transition state of the gas-phase protolysis Ti(N(CH3)2)3Cp + N2H4 → Ti(N(CH3)2)2(NH2NH)Cp + HN(CH3)2, singlet path by ωB97X-D3(BJ) -> Ti-N distance (breaking bond) 2.27 Å, Ti-N Mayer bond order (breaking bond) 0.53, H-N distance (breaking bond) 1.23 Å, H-N Mayer bond order (breaking bond) 0.54, Ti-N distance (forming bond) 2.20 Å, Ti-N Mayer bond order (forming bond) 0.70
the transition state of the gas-phase reaction Ti(N(CH3)2)4 + Si(NH2)4 → Ti(N(CH3)2)3(NH2) + Si(NH2)3(N(CH3)2), singlet path, step 2 of 2; second reactant: a molecular model of an amino group; surface modeled: silicon nitride by ωB97X-D3(BJ) -> Ti-N distance (bond that the reaction breaks) 2.42 Å, Ti-N Mayer bond order (bond that the reaction breaks) 0.28, Si-N distance (bond that the reaction breaks) 2.64 Å, Si-N Mayer bond order (bond that the reaction breaks) 0.13, Ti-N distance (bond that the reaction forms) 2.00 Å, Ti-N Mayer bond order (bond that the reaction forms) 0.93
the first intermediate in the aqueous cleavage of the Ti-N bond of Ti(OH)3-NHTi(OH)3 (a cluster model of the oxidised surface of a nitride of Ti) by H2PO4⁻, 3 further explicit waters, etchant at 1 mol/L, a path on which the metal first binds the new group; at this point: with the bond whole and a new group other than water on the metal by B3LYP-D4/C-PCM -> Ti-N distance (bond to the leaving group) 2.094 Å